First-principles data

NbMo3S2Se6 (space group P-6m2), I atom occupying a Se lattice site (I_Se) (site 3 of 3), substituted fraction x = 1/18; r2SCAN+D3(BJ); lattice constant a: 3.311 Å; lattice constant c: 25.80 Å; mean distance from the doped site to its 3 nearest neighbours: 2.793 Å; change in volume per atom: 1.091 %
half-Heusler MgNiSb, Cd atom occupying a Mg lattice site (Cd_Mg), substituted fraction x = 1/8; rSCAN; density of states within about 0.4 eV of the Fermi level: 0.455 states/eV per atom
TiNbO4 (space group Pmma), neutral Nb vacancy (V_Nb), vs. pure elements, 24 atoms/cell; r2SCAN+D3(BJ)-ATM; defect formation energy: 4.96 eV
Pt6AgSn (space group P4/mmm); N12; density of states within about 0.4 eV of the Fermi level: 0.866 states/eV per atom